{"compound": "(101) surface of α-cristobalite SiO2 with 4.9 F/nm²", "system": "ligand transfer F* + Al(C2H5)3 → C2H5* + AlF(C2H5)2, which hands C2H5 to a top Si atom (originally bonded to 3 O and 1 F), 1.63 nm² cell", "method": "transition-state theory on HSE06-D3(BJ)//r2SCAN+rVV10", "remark": "r2SCAN+rVV10 missed its lab check on barriers; a higher saddle may lie on the way", "log10 of the first-order rate constant in s⁻¹ for reaction of the adsorbed reactant at 150 °C": 1.9, "log10 of the first-order rate constant in s⁻¹ for reaction of the adsorbed reactant at 250 °C": 3.8, "log10 of the first-order rate constant in s⁻¹ for reaction of the adsorbed reactant at 350 °C": 5.0}